BiGaN₂ (R3̄m) by PET-MAD-S 1.6 (machine-learned potential) => minimum optical phonon frequency ω_min at the Γ point (imaginary modes negative) -154.8 cm⁻¹
AuSbPBr (P3m1) by r2SCAN+D4 => electronic density of states near the Fermi level (within about 0.2 eV) 0.349 states/eV per atom
ordered InSe₀.₅S₀.₅, two-dimensional (2D) nanosheet, +3% biaxial strain in its plane by GGA-PBE => CBM effective mass 0.20 m_e
AgIn (P3m1), +2.4% biaxial strain in the (0001) plane, other dimensions held by MACE-MPA-0 (machine-learned potential) => energy relative to the unstrained structure 7.367 meV per atom, average in-plane stress (tensile positive) 2.070 GPa
CaIn (Pm3̄m), +1% uniaxial strain along [111] by PW91 => electronic density of states near the Fermi level (within about 0.2 eV) 0.493 states/eV per atom, average Fermi velocity 8.900 10⁵ m/s, energy relative to the unstrained structure 0.658 meV per atom, longitudinal stress in uniaxial tension (+) or compression (−) 0.702 GPa
PbFCl-type CaFCl, +3.6% biaxial strain in the (100) plane by PBE0@PBE => theoretical min. direct gap 7.931 eV
ordered Sc₀.₈Al₀.₂N (R3̄m) by SevenNet-0+D3(BJ) (machine-learned potential) => B_0 239 GPa
MoAl₂ (I4/mmm) by r²SCAN (remark: doubtful: the cell is unstable against strain in DFT) => elastic modulus C11 112.9 GPa, elastic modulus C12 223.8 GPa, elastic modulus C13 114.6 GPa, elastic modulus C33 229.7 GPa, elastic modulus C44 85.33 GPa
In4Ga3AlN8 (Pm) by GFN1-xTB (tight binding) (remark: without LO-TO splitting) => ω_max(Γ) 510 cm⁻¹
BaGa₂Al₂ (Imm2) by r2SCAN+D3(BJ) => electronic density of states near the Fermi level (within about 0.2 eV) 0.213 states/eV per atom
α-TeVO₄, +4.5% uniaxial strain along [100] by GGA-PBE => magnetization M 0.17 Bohr magnetons per atom
ScSbSe3, sheet by HSE => theoretical band-gap energy 1.57 eV
ZrMoSe₄ (P6̄m2), at 6 GPa by GGA-PBE => total DOS at the Fermi energy 0.270 states/eV per atom
InNb₂AsS₄ (P3̄m1) by PET-OMat-S (machine-learned potential) => B_0 70 GPa
Ag3VO4 (I-42m), at 4 GPa by AM05 => theoretical band-gap energy 0.45 eV
ScNbO₄ (P4̄m2), at 16 GPa by GGA-PBE => minimum optical phonon frequency ω_min at the Γ point (imaginary modes negative) -120.9 cm⁻¹
ZrSi5C6 (P3m1) by GGA-PBE => minimum optical phonon frequency ω_min at the Γ point (imaginary modes negative) 18.81 cm⁻¹
InGaO₃ (R32), -1.2% biaxial strain in the (0001) plane by GGA-PBE => energy relative to the unstrained structure 3.959 meV per atom, average in-plane stress (tensile positive) -4.335 GPa
SrTiNi₂Sb₂ (R3m) by MS2 => electronic density of states near the Fermi level (within about 0.2 eV) 0.301 states/eV per atom
Ag₂CoVO₄ (P2/c) by PBE+U => atomic volume 12.7 Å³/atom
CaCO₃ (Pnma), +0.8% biaxial strain in the (001) plane by r²SCAN (remark: doubtful) => harmonic mean of the directional hole effective masses 2.790 m_e
ordered Sn₀.₂₅Si₀.₇₅O₂ (C2/m) by r²SCAN (remark: doubtful) => theoretical min. direct gap 4.286 eV
Ga₂BiAlO₆ (Cm) by r²SCAN => theoretical band-gap energy 2.49 eV
Fe2O3 (R-3c), -3% uniaxial strain along [0001] by MACE-MPA-0 (machine-learned potential) => energy relative to the unstrained structure 4.941 meV per atom, longitudinal stress in uniaxial tension (+) or compression (−) -4.536 GPa
CaSO₄ (F4̄3m), at 3 GPa by SCAN (remark: doubtful: the differences between the cells may be largely numerical noise or rounding) => harmonic mean of the directional hole effective masses 3.760 m_e
HfZr₂VN₄ (Pmm2), spins alternating (010) planes by GGA-PBE => atomic volume 11.4 Å³/atom
GeSn3Si2N8 (C2) by GGA-PBE (remark: doubtful: it includes the strain energy of another functional's geometry) => formation energy -0.06 eV atom⁻¹
TiBr₃, two-dimensional (2D) nanosheet, -0.75% biaxial strain in its plane by GGA-PBEsol => average nearest-neighbour interatomic distance 2.550 Å, vertical height h between the lowest and highest atoms 3.011 Å, distance from bromine to the closest atom in its first coordination shell 2.550 Å, d_max from Br to its first coordination shell 2.550 Å
RePtSb (F4̄3m), on the lattice of MnPtSb by GGA-PBEsol => average nearest-neighbour interatomic distance 2.659 Å, average nearest-neighbor distance at the 4-coordinate Re site 2.659 Å
KLaCo₂O₆ (P4/mmm) by GGA-PBEsol => atomic volume 10.8 Å³/atom
FeCo₂NiB₄ (Pm) by PET-OMat-S (machine-learned potential) (remark: without LO-TO splitting) => ω_max(Γ) 722 cm⁻¹
WMo₂ReS₈ (Pmm2) by DFT-LDA => electronic density of states near the Fermi level (within about 0.4 eV) 0.236 states/eV per atom